ZrSn3Se8 (space group P-3m1), +2.25% shear strain between [11-20] and [0001] | HSE06+D3 | theoretical smallest direct gap 1.002 eV | energy relative to the unstrained cell 0.276 meV/atom | shear stress 0.139 GPa
CaHfCl<sub>6</sub> (space group R-3) | LDA | theoretical smallest direct gap 3.809 eV
ordered AlAs<sub>0.8</sub>Sb<sub>0.2</sub> (space group Imm2), (001)-plane biaxial strain: +3.6% | r2SCAN50 | theoretical smallest direct gap 3.667 eV
Mg<sub>2</sub>HgS<sub>2</sub>Te (space group I-4m2), cell parameters taken from Cd<sub>2</sub>HgS<sub>2</sub>Te | HSE | theoretical smallest direct gap 1.800 eV
In<sub>5</sub>GaAlP<sub>7</sub> (space group R3m) | HSE | theoretical smallest direct gap 1.474 eV
KBa<sub>2</sub>BiO<sub>5</sub> (space group Immm), biaxially strained by -1.5% in the (010) plane, cell otherwise fixed | GGA-PBEsol | theoretical smallest direct gap 1.772 eV
MgAg2SnSe4 (space group I-42m) | mBJ | theoretical smallest direct gap 0.971 eV
CdTiTeO<sub>6</sub> (space group P-31c) | DD-RSH-CAM | theoretical smallest direct gap 5.512 eV
AlBiCo$_2$Ta$_2$ (space group I-42d, #122) | HSE | theoretical smallest direct gap 1.395 eV
C<sub>14</sub>H<sub>14</sub>B<sub>2</sub>N<sub>2</sub>O<sub>12</sub>Pt (space group P-1), P = 4.5 GPa | DSH | theoretical smallest direct gap 4.585 eV
C<sub>20</sub>H<sub>14</sub>S<sub>2</sub> (space group P2<sub>1</sub>/c), P = 3 GPa | TASK | theoretical smallest direct gap 1.277 eV
In2ZrBr2I4 (space group C2/m) | LDA | theoretical smallest direct gap 1.655 eV